Q: What does r2SCAN+rVV10 give for K2AgAs (Cmcm, No. 63)?
A: The B_0 is 25 GPa.

Q: What does r2SCAN meta-GGA give for Zr5NbC5 (C2/m, No. 12)?
A: The calculated density is 6.65 g cm⁻³, the energy relative to the most stable decomposition products is 66 meV per atom, the cohesive energy is 7.50 eV per atom and the D(E_F) is 0.29 per eV per atom.

Q: What does r2SCAN meta-GGA give for hexagonal molybdenum disilicide?
A: The elongation of the crystal's equilibrium form is 1, the flatness of the Wulff polyhedron is 1, the Wulff area fraction of the main facet family is 46 %, the weighted surface energy of the Wulff shape is 2.128 J/m^2, the energy of formation of a 5 nm nanocrystal is -0.221 eV per atom and the sphericity Ψ of the equilibrium particle shape is 0.97.

Q: What does r2SCAN+rVV10 give for a neutral cadmium vacancy (VCd) in chalcopyrite cadmium tin phosphide (μ_Cd at the Cd-rich limit)?
A: The formation energy is 2.91 eV.

Q: What does r2SCAN meta-GGA give for neon in an interstitial position (Ne_i) in Pt7Au (Fm-3m, No. 225) (remark: sensitive to the k-mesh)?
A: The binding energy of a single interstitial Ne atom is -6.90 eV.

Q: What does r2SCAN meta-GGA give for a (132)-oriented LaMn2PN surface (Cmcm, No. 63)?
A: The work function Φ is 3.04 eV.

Q: What does DFT (PBEsol) give for a (021)-oriented orthorhombic Ag3Sn surface?
A: The surface energy γ is 0.78 J/m^2.

Task: estimate the r2SCAN+rVV10 result for the (110) surface of UCl4F (I4/m).
Answer: surface energy γ 0.10 J/m^2